At the DFT (r2SCAN) level, the (112) surface of Ba2Cu3AuSb4 (P-4m2) (ending in CuSb over Ba2CuAuSb2) shows a surface energy of 0.6 J/m2.
According to r2SCAN+rVV10, a (101)-oriented tetragonal La4GeSe3 surface (I4/mmm, No. 139) (terminated by half a plane of LaSe, with LaSe and LaGe beneath) has an average surface stress (fxx + fyy)/2 (positive in tension) of 0.7 N/m.
At the hybrid DFT (HSE06) level, Zr on Er's site in TbErAg2Se4 (Cmm2) (remark: further charges may be stable; 4f levels left out) shows an ε(1+/0) − Ev of 1.18 eV and an Ec − ε(1+/0) of 0.64 eV.
According to DFT (r2SCAN), the (0001) surface of Nb2Ru (P-3m1) (ending in Ru over Nb and Nb) has a work function φ of 4.3 eV.
According to DFT (r2SCAN), a (010)-oriented orthorhombic HfTiN surface (Cmmm, No. 65) (terminated by half a plane of Hf, with Ti2N2 beneath) has a work function φ of 3.5 eV.
At the r2SCAN+rVV10 level, a (30-2)-oriented monoclinic Zn4MnTe5 surface (Cm, No. 8) (Zn4MnTe5-terminated, with Zn4MnTe5 beneath, from the bulk band edges) shows a VBM depth below vacuum of 5.5 eV.
At the DFT (r2SCAN) level, a (01-12)-oriented rhombohedral Sr3Ag2 surface (R-3, No. 148) (terminated by half a plane of Sr, with Sr and Ag beneath) shows a work function φ of 2.6 eV.
According to hybrid DFT (HSE06), a substitutional chlorine impurity at the oxygen site in monoclinic NaNO (P2_1/c, No. 14) (site 4e at 0.03 0.15 0.86) has an ε(1+/0) − Ev of 1.54 eV, an Ec − ε(1+/0) of 3.36 eV, an ε(0/1−) − Ev of 2.94 eV and an Ec − ε(0/1−) of 1.95 eV.
According to DFT (r2SCAN), P on In's site next to S on P's site in zinc-blende InP (F-43m) (remark: at or just beyond a band edge in HSE06) has an ε(2+/1+) − Ev of -0.12 eV.
According to r2SCAN with HSE06 band edges, a substitutional potassium impurity at the barium site in monoclinic Ba2GeO4 (P2_1/c, No. 14) (site 4e at 0.32 0.66 0.58) has a no-phonon line energy for electron trapping by the defect in charge state 0 of 4.54 eV, a reorganisation energy λ for electron capture by a centre of charge 0 of 1.41 eV, an average phonon energy ⟨ħω⟩ for electron trapping at a defect of charge 0 of 47 meV, a S (Huang–Rhys, lower bound) for e⁻ capture at q = 0 of 30.1, a classical nonradiative multiphonon (NMP) barrier for electron capture in charge state 0 of 1.73 eV and an Eem (radiative e⁻ capture, initial charge 0) of 3.13 eV.
According to r2SCAN+rVV10 with HSE06 band edges, Sn on Hf's site in HfSnS3 (Pnma) (in the growth that favours it most) has a charge-state 0 formation energy (EF at the VB maximum) of 0.33 eV, a charge-state -1 formation energy (EF at the VB maximum) of 1.64 eV and a charge-state -2 formation energy (EF at the VB maximum) of 3.02 eV.
According to hybrid DFT (HSE06), S vacancy in AgScS2 (P-3m1) (remark: further charges may be stable) has an ε(2+/0) − Ev of 1.05 eV and an Ec − ε(2+/0) of 0.89 eV.